formula & case & functional & remark & result \\
\hline
bare NiSi(010), in the setting Pnma, whose b is the shortest axis & reaction [C6H5N]H* + Hf(NMe2)4 → [C6H5N]Hf(NMe2)3* + HNMe2 (Hf(NMe2)4 = tetrakis(dimethylamido)hafnium) at a full inhibitor layer of aniline (bound by aniline → C6H6N* + H*; 2.7 per nm²), 1.13 nm² cell, gas at 10 Pa & transition-state theory on r2SCAN+rVV10 & not checked against measurements; an unconfirmed saddle; other bonds change too; the slab has a lower form; with estimated vibrations & Arrhenius activation energy at 250 °C, relative to the adsorbed state 1.31 eV; log₁₀ of the Arrhenius prefactor for the surface reaction starting from the adsorbed state, in s⁻¹, at 250 °C 8.2; lg(k/s⁻¹) for the reaction starting from the adsorbed state, 250 °C -4.4; log10(k_rev/s⁻¹) at 250 °C 3.9; log10 of the reactive sticking probability at 250 °C -14.4 \\
bare W(110) & reaction HfCl4 → HfCl3* + Cl* at a full inhibitor layer of phenylphosphonic acid (bound by PhPO3H2 → PC6H6O3* + ½ H2; 2.0 per nm²), less one molecule per cell,, 1.48 nm² cell & rev-vdW-DF2//r2SCAN+rVV10 & not checked against measurements; other bonds change too & transition-state energy relative to the separated reactants -3.12 eV; inhibitor-induced shift in transition-state energy (inhibited minus uninhibited surface, each at its best site) -0.50 eV; reaction energy to the adsorbed products, relative to the separated reactants -3.18 eV \\
α-cristobalite SiO2(101) with 4.9 Q³ silanols per nm² & methoxo(methyl)bis(methylcyclopentadienyl)hafnium adsorbed, 1.63 nm² cell, gas at 10 Pa & transition-state theory on ωB97M-V//r2SCAN+rVV10 & not checked against measurements & log10 of the equilibrium fractional coverage by the intact molecule at 250 °C, ignoring reactions -5.1 \\
aminated monoclinic HfO2(001), with 3.8 bridging NH2 and 3.8 bridging OH per nm² & bis(ethylcyclopentadienyl)ruthenium adsorbed, 1.06 nm² cell & r2SCAN+rVV10 & not checked against measurements; crowded by its periodic images; the slab has a lower form & adsorption energy for molecular (undissociated) adsorption, negative if favorable -0.99 eV \\
clean (0001) surface of ruthenium & reaction [C5H6O2]H* + Ru(EtCp)2 → [C5H6O2]Ru(EtCp)* + EtCpH (Ru(EtCp)2 = bis(ethylcyclopentadienyl)ruthenium) at a full inhibitor layer of acetylacetone (enol) (bound by Hacac → C5H7O2* + ½ H2; 2.5 per nm²), 1.57 nm² cell, gas at 10 Pa & transition-state theory on r2SCAN+rVV10 & not checked against measurements; the product can fall back, so it assumes a further step that takes 1 s; with estimated vibrations & log10(r_net / s⁻¹) per site at 250 °C, competing reactions neglected -18.8; log10(r_net / s⁻¹) per site at 350 °C, competing reactions neglected -15.6 \\
amorphous WO3 with 4.1 OH per nm² (a model of tungsten's native oxide) & reaction O-H* + MoCl5 → O-MoCl4* + HCl at a full inhibitor layer of 3-hexyne (bound by hexyne + H* → C6H11*; 2.7 per nm²), less one molecule per cell,, 1.46 nm² cell & r2SCAN+rVV10 & not checked against measurements; from a constrained structure, not a true saddle; one patch of a glass that a learned potential made; the products lie above the transition state & transition-state energy relative to the separated reactants 0.02 eV; inhibitor-induced shift in transition-state energy (inhibited minus uninhibited surface, each at its best site) 0.22 eV \\
bare Cu(110) & RuO4 adsorbed, 1.08 nm² cell & r2SCAN+rVV10 & - & shortest distance from the molecule's O to the surface's Cu 1.85 Å; shortest distance from the molecule's Ru to the surface's Cu 2.67 Å; maximum adsorption-induced Ru–O bond stretching in the molecule 18 %; net Bader charge of the adsorbed molecule -2.66 e \\
bare (100) face of TiN & reaction [C6H6N]* + Ru(cymene)(chd) → [C6H6N]Ru(cymene)* + chd (Ru(cymene)(chd) = (1,3-cyclohexadiene)(p-cymene)ruthenium) at a full inhibitor layer of aniline (bound by aniline → C6H6N* + ½ H2; 4.5 per nm²), less one molecule per cell,, 1.78 nm² cell, gas at 10 Pa & transition-state theory on optB88-vdW//r2SCAN+rVV10 & not checked against measurements; a spectator ligand has slipped on or left its metal; an unconfirmed saddle; its electronic state is in doubt; with estimated vibrations & Arrhenius activation energy at 250 °C, relative to the adsorbed state 2.59 eV; lg(k/s⁻¹) for the reaction starting from the adsorbed state, 250 °C -12.4 \\